DFT-r2SCAN run on Ti2AlC MAX phase (P63/mmc) finished: σ_abs/V for a small spherical nanoparticle in water at λ = 400–700 nm = 13 μm²/μm³, σ_abs/V for a small spherical nanoparticle in water at λ = 700–1350 nm = 6.4 μm²/μm³
DFT-r2SCAN run on Ba₂CaMg₃ (P4/mmm) finished: σ_abs/V for a small spherical nanoparticle in water at λ = 400–700 nm = 31 μm²/μm³, σ_abs/V for a small spherical nanoparticle in water at λ = 700–1350 nm = 9.6 μm²/μm³
DFT-r2SCAN run on Ba2Au3Ga6 (P-62m) finished: σ_abs/V for a small spherical nanoparticle in water at λ = 400–700 nm = 18 μm²/μm³, σ_abs/V for a small spherical nanoparticle in water at λ = 700–1350 nm = 4.9 μm²/μm³
DFT-r2SCAN run on Pd₂Al₅ (C2/c) finished: σ_abs/V for a small spherical nanoparticle in water at λ = 400–700 nm = 11 μm²/μm³, σ_abs/V for a small spherical nanoparticle in water at λ = 700–1350 nm = 4.4 μm²/μm³
DFT-r2SCAN run on Pd₂CuZn₃Al₃ (P-62m) finished: σ_abs/V for a small spherical nanoparticle in water at λ = 400–700 nm = 13 μm²/μm³, σ_abs/V for a small spherical nanoparticle in water at λ = 700–1350 nm = 3.8 μm²/μm³
DFT-r2SCAN run on Au10Zn2Bi (Fmmm) finished: σ_abs/V for a small spherical nanoparticle in water at λ = 400–700 nm = 18 μm²/μm³, σ_abs/V for a small spherical nanoparticle in water at λ = 700–1350 nm = 3.7 μm²/μm³
DFT-r2SCAN run on Pd6Cu5Si (Cmmm) finished: σ_abs/V for a small spherical nanoparticle in water at λ = 400–700 nm = 21 μm²/μm³, σ_abs/V for a small spherical nanoparticle in water at λ = 700–1350 nm = 4.5 μm²/μm³
DFT-r2SCAN run on Ca₂MgIr₂In₃ (Cm) finished: σ_abs/V for a small spherical nanoparticle in water at λ = 400–700 nm = 20 μm²/μm³, σ_abs/V for a small spherical nanoparticle in water at λ = 700–1350 nm = 6.4 μm²/μm³
DFT-r2SCAN run on SrSn₂ (R-3m) finished: σ_abs/V for a small spherical nanoparticle in water at λ = 400–700 nm = 9.7 μm²/μm³, σ_abs/V for a small spherical nanoparticle in water at λ = 700–1350 nm = 1.6 μm²/μm³
DFT-r2SCAN run on La₂AgAu₃In₄ (P-4m2) finished: σ_abs/V for a small spherical nanoparticle in water at λ = 400–700 nm = 21 μm²/μm³, σ_abs/V for a small spherical nanoparticle in water at λ = 700–1350 nm = 6.6 μm²/μm³
DFT-r2SCAN run on VMnIrAl (F-43m) finished: σ_abs/V for a small spherical nanoparticle in water at λ = 400–700 nm = 6.3 μm²/μm³, σ_abs/V for a small spherical nanoparticle in water at λ = 700–1350 nm = 0.85 μm²/μm³
DFT-r2SCAN run on Sc₃Al₅ (Cmcm) finished: σ_abs/V for a small spherical nanoparticle in water at λ = 400–700 nm = 18 μm²/μm³, σ_abs/V for a small spherical nanoparticle in water at λ = 700–1350 nm = 6.0 μm²/μm³
DFT-r2SCAN run on Mg₃Ni₂Ga₃ (Cmcm) finished: σ_abs/V for a small spherical nanoparticle in water at λ = 400–700 nm = 17 μm²/μm³, σ_abs/V for a small spherical nanoparticle in water at λ = 700–1350 nm = 3.6 μm²/μm³
DFT-r2SCAN run on Cu₃Te₂ (P-42₁m) finished: σ_abs/V for a small spherical nanoparticle in water at λ = 400–700 nm = 8.6 μm²/μm³, σ_abs/V for a small spherical nanoparticle in water at λ = 700–1350 nm = 12 μm²/μm³
DFT-r2SCAN run on NdPdSb₂ (P4/nmm) finished: σ_abs/V for a small spherical nanoparticle in water at λ = 400–700 nm = 20 μm²/μm³, σ_abs/V for a small spherical nanoparticle in water at λ = 700–1350 nm = 5.5 μm²/μm³
DFT-r2SCAN run on Ca₂Ag₃Au₄ (Fmmm) finished: σ_abs/V for a small spherical nanoparticle in water at λ = 400–700 nm = 32 μm²/μm³, σ_abs/V for a small spherical nanoparticle in water at λ = 700–1350 nm = 4.4 μm²/μm³
DFT-r2SCAN run on ZrNbTc₂ (P4/mmm) finished: σ_abs/V for a small spherical nanoparticle in water at λ = 400–700 nm = 7.1 μm²/μm³, σ_abs/V for a small spherical nanoparticle in water at λ = 700–1350 nm = 5.5 μm²/μm³
DFT-r2SCAN run on ZrFeNiAl (F-43m) finished: σ_abs/V for a small spherical nanoparticle in water at λ = 400–700 nm = 13 μm²/μm³, σ_abs/V for a small spherical nanoparticle in water at λ = 700–1350 nm = 6.5 μm²/μm³
DFT-r2SCAN run on V₅RhIr₄ (P4/mmm) finished: σ_abs/V for a small spherical nanoparticle in water at λ = 400–700 nm = 7.6 μm²/μm³, σ_abs/V for a small spherical nanoparticle in water at λ = 700–1350 nm = 4.0 μm²/μm³
DFT-r2SCAN run on CaCu₂GeSi (I4mm) finished: σ_abs/V for a small spherical nanoparticle in water at λ = 400–700 nm = 18 μm²/μm³, σ_abs/V for a small spherical nanoparticle in water at λ = 700–1350 nm = 9.8 μm²/μm³
DFT-r2SCAN run on La₂Pd₄GeSi₃ (P-4m2) finished: σ_abs/V for a small spherical nanoparticle in water at λ = 400–700 nm = 25 μm²/μm³, σ_abs/V for a small spherical nanoparticle in water at λ = 700–1350 nm = 6.6 μm²/μm³
r²SCAN+rVV10 run on K₃La₂ThS₆ (C2/m) finished: σ_abs/V for a small spherical nanoparticle in water at λ = 400–700 nm = 2.0 μm²/μm³, σ_abs/V for a small spherical nanoparticle in water at λ = 700–1350 nm = 3.4 μm²/μm³
DFT-r2SCAN run on PdPtGe₂ (P2₁/m) finished: σ_abs/V for a small spherical nanoparticle in water at λ = 400–700 nm = 13 μm²/μm³, σ_abs/V for a small spherical nanoparticle in water at λ = 700–1350 nm = 5.8 μm²/μm³
DFT-r2SCAN run on Zn3Ga8 (Pm-3m) finished: σ_abs/V for a small spherical nanoparticle in water at λ = 400–700 nm = 6.3 μm²/μm³, σ_abs/V for a small spherical nanoparticle in water at λ = 700–1350 nm = 1.5 μm²/μm³